{"formula": "Sc2GeSb", "sg": "R-3m", "case": "on the lattice of Sc2SnSb", "xc": "HSE06", "min. optical phonon freq. at Γ (imag. as negative) [cm⁻¹]": 103.8}